DFT results

crystal	symmetry	case	functional	remark	result
iridium(IV) oxide	P42/mnm	solute Co atoms, rich limits set by the pure elements or spontaneous vacancies, ignoring other compounds	RPBE on r2SCAN geometries	the same calculation in r2SCAN missed its lab check; this route is in doubt	equilibrium activation energy of diffusion by Ir vacancies, from its most stable site (Ir-rich) 5.89 eV; equilibrium activation energy of diffusion by Ir vacancies, from its most stable site (O-rich) 4.06 eV
IrSi	Pnma	dissolved Fe, rich limits set by the pure elements or spontaneous vacancies, ignoring other compounds	r2SCAN meta-GGA	this method missed its lab check; this route is in doubt	equilibrium activation energy of diffusion by Ir vacancies, from its most stable site (Ir-rich) 4.78 eV; equilibrium activation energy of diffusion by Ir vacancies, from its most stable site (Si-rich) 3.32 eV